| formula | symmetry | system | method | remark | result |
|---|---|---|---|---|---|
| amorphous Al2SiO5 | - | - | HSE06 on r2SCAN+rVV10 cells | a learned potential made the glass | calculated E_gap with localized tail states counted 5.75 eV |
| Ge(100)-(2×1):H with one H per dimer atom | - | reaction SiH3Me → SiH2Me* + H* (SiH3Me = methylsilane), 1.28 nm² cell, gas at 10 Pa | transition-state theory on rev-vdW-DF2//r2SCAN+rVV10 | this method missed its lab check on sticking probabilities; with estimated vibrations | log10 k_fwd (k_fwd in s⁻¹, adsorbed reactant) at 250 °C -2.8 |
| one Y atom on free-standing graphene with a four-atom vacancy (one C plus its three nearest neighbours removed) whose 6 rim atoms each carry one H | - | - | RPBE on r2SCAN+rVV10 geometries | not checked against measurements; leaving the opening costs more | out-of-plane migration barrier through the layer from the landing site 0.58 eV |
| monoclinic zirconium oxide | - | As-on-O substitution, in its lowest form at each charge | DD-r2SCAN | not checked against measurements | minimum eigenvalue of the elastic dipole tensor P(q = +1), electron chemical potential at the VBM (positive for a defect that expands the host) 11.8 eV; middle of the three eigenvalues of the elastic dipole P, charge state q = +1, Fermi level pinned at the VBM, P > 0 for expansion 15.0 eV; elastic dipole tensor, max. principal value (q = +1, EF at VBM, > 0 for expansion) 24.6 eV |
| gaseous AlH2⁻ | - | singlet, anion of: aluminium dihydride | ωB97X-D3(BJ) | - | Hirshfeld charge on Al -0.44 e; Hirshfeld atomic charge of each H -0.28 e |
| CH2CHCH2NC on Ni-terminated δ-Ni2Si(100), axes b < a < c | - | - | r2SCAN+rVV10//rev-vdW-DF2 | the same calculation in rev-vdW-DF2 missed its lab check | formation energy (gas-phase references: CH4, NH3, H2) 4.70 eV |
| F-loss channel forming YF2⁻ in DEA to gaseous YF3 | - | - | r2SCAN-D4//ωB97X-D3(BJ) | not checked against measurements | thermodynamic threshold (T = 0 K) 5.66 eV |
| C–H bond cleavage in adsorbed cyclopentadiene to give adsorbed Cp and H on Al/Sc-terminated Al3Sc(111) | - | - | r2SCAN+rVV10//rev-vdW-DF2 | not checked against measurements | ΔrE for separately adsorbed species -0.86 eV |
| In2O3(111) (bixbyite, Ia-3, fluorinated surface, 3.4 F/nm²) | - | reaction In* + 3 F* + 2 Sn(acac)2(g) → In vacancy + InF(acac)2(g) + 2 SnF(acac)(g) at a top In atom (originally bonded to 3 O and 3 F), 1.78 nm² cell | rev-vdW-DF2//r2SCAN+rVV10 | r2SCAN+rVV10 missed its lab check on which materials etch | net reaction energy per atom removed 3.97 eV |
| β-Si3N4(0001) slab terminated by 6.0 NH2 and 6.0 NH per square nanometer of surface | - | C atom (in C6H18HfN3; bonded to 3 H and C; one of 2 alike) of the adsorbed product of the step N-Hf(NEtMe)3* + NH3 → N-Hf(NH2)(NEtMe)2* + HNEtMe (earlier: Hf(NEtMe)4 binds at N-H and loses NEtMe as HNEtMe), coverage 0.67 per nm² | r2SCAN ΔSCF on r2SCAN+rVV10 geometries | not checked against measurements; the product may have lower forms | shift in C 1s binding energy from that of C bonded to 3 H and another C in tetrakis(ethylmethylamino)hafnium vapour -1.60 eV; initial-state part of the C 1s shift (relative to C bonded to 3 H and C in gaseous Hf(NEtMe)4) -0.75 eV; final-state (screening) part of the C 1s shift (relative to C bonded to 3 H and C in gaseous Hf(NEtMe)4) -0.85 eV |
| amorphous In-Ga-Zn oxide (In:Ga:Zn = 2:1:1) | - | O atom (bonded to 2 In and 1 Ga; 3.08 Å from the defect) at interstitial H (charge -1; as a hydroxyl; nearest metals Ga at 2.5 Å, Ga at 2.6 Å, In at 2.8 Å, Ga at 3.1 Å and Ga at 3.1 Å) | LAK on r2SCAN geometries | such values missed their lab check; a learned potential made the glass; it may ionize in a larger cell; metals trap two of the electrons, and in HSE06 such forms are almost never as stable as charge +1; includes a lasting rearrangement of the glass | oxygen-17 quadrupolar coupling C_Q 3.88 MHz |
| first-order saddle point on the gas-phase ligand-exchange pathway from MoBr4 + AlH3 to MoHBr3 + AlH2Br | - | triplet path | ωB97X-D3(BJ) | - | Mo···Br separation in the bond undergoing cleavage 2.52 angstrom; Mayer bond order of the breaking Mo–Br bond 0.81; Al···H separation in the bond undergoing cleavage 2.08 angstrom; Mayer bond order of the breaking Al–H bond 0.16; Mo···H separation in the nascent bond 1.69 angstrom; Mo–H Mayer bond order (forming bond) 0.74 |
| amorphous Ta2O5 with 4.7 OH per nm² | - | reaction [C5H7O2]* + Hf(NMe2)4 → NMe2* + [C5H7O2]Hf(NMe2)3* (Hf(NMe2)4 = tetrakis(dimethylamido)hafnium) at a full inhibitor layer of acetylacetone (enol) (bound by Hacac + OH* → C5H7O2* + H2O; 3.1 per nm²), 1.27 nm² cell, gas at 10 Pa | transition-state theory on optB88-vdW//r2SCAN+rVV10 | not checked against measurements; a product has no bond to the surface, and might desorb; an unconfirmed saddle; one patch of a glass that a learned potential made; other bonds change too; the slab has a lower form; with estimated vibrations | log10 of the net rate per site in s⁻¹ at 150 °C, ignoring competing reactions -17.8; log10 of the net rate per site in s⁻¹ at 250 °C, ignoring competing reactions -15.7; log10 of the net rate per site in s⁻¹ at 350 °C, ignoring competing reactions -14.3 |
| the aqueous cleavage of the Ti-N bond of Ti(NH2)3-NHTi(NH2)3 (a cluster model of a nitrogen-rich nitride of Ti) by H3PO4 | - | 3 further explicit waters, etchant at 1 mol/L, a path on which the metal first binds the new group | r2SCAN-D4/SMD//B3LYP-D4 | this method missed its lab check; rough, as its top isn't a saddle; the metal has fewer neighbors than in many solids, so may react far more easily than its film; the metal may hold too few waters; ωB97M-V's barriers on metals are below measured ones; forms with a further bridge, which can be much lower, were left out | ΔG‡ at 25 °C (maximum rise in G from the reactants or any prior minimum) 47.9 kJ/mol; log₁₀(k_TST/s⁻¹) per bond (25 °C, [etchant] = 1 M) 4.4 |
| fragmentation of an isolated CF3OCH3 molecule into CF3O⁻ and CH3 upon electron attachment | - | parent molecule: methyl trifluoromethyl ether | r2SCAN-D4//ωB97X-D3(BJ) | not checked against measurements | thermodynamic threshold (T = 0 K) -0.60 eV |
| unsupported (111) nanosheet comprising 5 cationic layers of orthorhombic Pbcn-HfO2 | - | indexed on a 4.9 × 5.7 × 5.2 Å cell, with 4 H2O taken up on each face per 48 Å² cell | r2SCAN+rVV10 | not checked against measurements; some molecules are loosely bound and turn easily; sensitive to the arrangement of H | effective co-ordination number of cation layer 1, counting inwards from the face whose vacuum level is higher 5.8; effective co-ordination number of cation layer 2, counting inwards from the face whose vacuum level is higher 5.9; effective co-ordination number of cation layer 3, counting inwards from the face whose vacuum level is higher 5.9; effective co-ordination number of cation layer 4, counting inwards from the face whose vacuum level is higher 5.9; effective co-ordination number of cation layer 5, counting inwards from the face whose vacuum level is higher 5.8 |
| adatom of H on the S face on free-standing monolayer MoSSe (Janus 2H) | - | - | rev-vdW-DF2 | such values missed their lab check | E(+1/0) - E_VBM 1.08 eV; E_CBM - E(+1/0) 0.53 eV; (+1/0) transition level referenced to vacuum -4.78 eV; E(0/-1) - E_VBM 1.61 eV; E_CBM - E(0/-1) 0.00 eV; (0/-1) transition level referenced to vacuum -4.25 eV |
| clean (110) surface of molybdenum | - | MoOCl4 adsorbed on a full inhibitor layer of aniline (bound by aniline → C6H6N* + ½ H2; 2.6 per nm²), less one molecule per cell,, 1.54 nm² cell | transition-state theory on r2SCAN+rVV10 | not checked against measurements; with estimated vibrations | molecular desorption activation energy from the local Arrhenius slope at 400 °C 6.03 eV; log10(A_des / s⁻¹) for molecular desorption at 400 °C 17.6; log10(k_des/s⁻¹) for molecular desorption at 250 °C -40.6; log10(k_des/s⁻¹) for molecular desorption at 400 °C -27.6; log10(k_des/s⁻¹) for molecular desorption at 550 °C -19.4 |
| [Ru(C3H4N2)2(H2O)4]3+ in water | - | octahedral, doublet, ligand bound by 2 ring N, protonated at ring N ×2; ligand, in any protonation state: pyrazole | ωB97M-V/SMD//B3LYP-D4 with 12 explicit outer waters | - | combined IAO charge of all outer-sphere H2O molecules 0.81 e |
| clean (110) surface of tungsten | - | reaction SiH3(NSi2H6) → SiH3* + NSi2H6*, 1.13 nm² cell, gas at 10 Pa | transition-state theory on optB88-vdW//r2SCAN+rVV10 | r2SCAN+rVV10 missed its lab check on sticking probabilities; with estimated vibrations | log10 k_fwd (k_fwd in s⁻¹, adsorbed reactant) at 250 °C 8.0 |
| gaseous BMe(OH) | - | name: hydroxo(methyl)boron | ωB97M-V without VV10//ωB97X-D3(BJ) | not checked against measurements | mean static electronic polarisability 5.81 Å^3 |
| an adlayer of atomic Cl on Si-terminated Mo5Si3(110) | - | 1.01 nm² cell | rev-vdW-DF2 | not checked against measurements | E_form per adsorbate (mean, 9.0 nm⁻², Cl2(g) reference) -1.85 eV; E_form per adsorbate (mean, 9.9 nm⁻², Cl2(g) reference) -1.70 eV |
| the third transition state in the aqueous cleavage of the Si-O bond of SiF3-OPO(OH)2 (a cluster model of phosphosilicate glass) by acid hydrolysis with H3O⁺ | - | 3 further explicit waters, etchant at 1 mol/L, associative path; at this point: Si-O breaks and H transfer | B3LYP-D4/C-PCM | - | silicon–oxygen separation along the bond to the leaving group 2.243 angstrom; imaginary frequency (absolute value) 125 cm⁻¹ |
| SiBCN glass (H atomic fraction 8%, model stoichiometry Si28B24N54C8H10) | - | reaction Si-C + HF → Si-F + H-C of one molecule with one Si-C bond, at one 1.77 Å bond picked for a low product, with the attacked Si bonded to 2 N and 1 C, and the leaving C to 1 B and 2 Si at angles of 110° and 117° to the bond, in the product | r2SCAN+rVV10 | the glass is a bond-switching model; other bonds change too; the molecule splits at another bond first; the attacked bond doesn't fully break | distance between the attacked Si and the leaving C 1.88 angstrom; Si–F_mol distance at the attacked Si 1.61 angstrom; separation of the migrating hydrogen from the molecule-derived fluorine 2.73 angstrom; interatomic distance between the departing C and the migrating H 1.11 angstrom |
| a-SiO2 (1 OH per 6 Si, Si36O75H6 supercell) | - | reaction Si-O + NH3 → Si-NH2 + H-O of one molecule with one Si-O bond, at one 1.64 Å bond picked for a low transition state, with the attacked Si bonded to 4 O, and the leaving O to 2 Si at an angle of 120° to the bond | rev-vdW-DF2 on r2SCAN+rVV10 geometries | the same calculation in r2SCAN+rVV10 missed its lab check on reaction energies; the glass is a bond-switching model | ΔE_rxn (vs. free molecule + empty glass, negative = favourable) 0.07 eV |
| ordered Sc0.125Al0.875N | Cm, no. 8 | Ta in an interstitial position, an ordered alloy | r²SCAN | the spin is unsure; a lower state may be missing | local magnetic moment on the Ta atom in charge state +3, within its PAW sphere 1.07 Bohr magnetons; local magnetic moment on the Ta atom in charge state 0, within its PAW sphere 0.34 Bohr magnetons; local magnetic moment on the Ta atom in charge state -2, within its PAW sphere 0.37 Bohr magnetons |
| cubic CsAuCl3 | - | r2SCAN structure | GGA-PBEsol | without dispersion, so weakly bound layers or chains may lie too far apart | ballistic-limit conductance per cross-sectional area, current crossing the (001) plane 0.208 ×10¹⁵ S/m²; ballistic-limit conductance per cross-sectional area, current crossing the (110) plane 0.249 ×10¹⁵ S/m²; ballistic-limit conductance per cross-sectional area, current crossing the (111) plane 0.262 ×10¹⁵ S/m² |
| H-covered Si(001)-2×1, strained by +1.5% in its plane | - | neutral Sn atom on Si's site, 2.44 nm² cell | HSE06-D3(BJ)//r2SCAN+rVV10 | its k-points omit Γ, so the gap may be too wide | calculated gap of the thin slab with its surface states (with Sn in the third atomic layer (between the dimer rows)) 1.69 eV; highest occupied level of the slab (with Sn in the third atomic layer (between the dimer rows), relative to vacuum) -5.22 eV; lowest unoccupied level of the slab (with Sn in the third atomic layer (between the dimer rows), relative to vacuum) -3.54 eV; calculated gap of the thin slab with its surface states (with Sn in the third atomic layer (under a dimer row)) 1.69 eV; highest occupied level of the slab (with Sn in the third atomic layer (under a dimer row), relative to vacuum) -5.24 eV; lowest unoccupied level of the slab (with Sn in the third atomic layer (under a dimer row), relative to vacuum) -3.54 eV |
| amorphous-phase CaMgSi2O6 | - | reaction Si-O + H2O → Si-OH + H-O of one molecule with one Si-O bond, at one 1.68 Å bond picked as typical, with the attacked Si bonded to 4 O, and the leaving O to 2 Si and 1 Ca at angles of 89° and 124° to the bond, at the transition state | r2SCAN+rVV10 | a learned potential made the glass; other bonds change too | partial charge of the attacked silicon from Bader analysis 3.20 e; leaving O Bader charge -1.56 e; QTAIM charge of the molecule's O atom -1.39 e; net Bader charge on the transferring H 0.63 e |
| CaZrO3 in its perovskite form | - | (110) film at -2% biaxial strain, space group Pnma, pseudocubic axes a ≤ b, single domain at 0 K and fixed strain | DFT-LDA | not checked against measurements | minimum principal static relative permittivity 26.8; intermediate principal static relative permittivity 28.0; largest principal zero-frequency dielectric constant 35.6 |
| gaseous RhCl2 | - | name: rhodium dichloride | ωB97X-D3(BJ) | - | zero-point energy correction 0.057 eV |
| zinc blende Ge0.5Si0.5 | F-43m, no. 216 | Hf-on-Si substitution, ordered model, neutral, 1e20 defects/cm³ | PBEsol (partly with r2SCAN force constants) + T-matrix and Boltzmann transport | the same calculation in r2SCAN missed its lab check; from a small supercell, whose images affect the defect strongly; the real, disordered material conducts heat much less well | lattice thermal conductivity κL at 200 K 37.2 W/m·K; lattice thermal conductivity κL at 400 K 22.9 W/m·K; lattice thermal conductivity κL at 600 K 17.4 W/m·K |